{"formula": "F12 Pb3 Sn1", "sg": "P4/mmm", "xc": "vdW-DF", "remark": "doubtful: it includes the strain energy of another functional's geometry", "energy of mixing from SnF3 and PbF3 in the Fm-3m structure [meV/atom]": -100.5}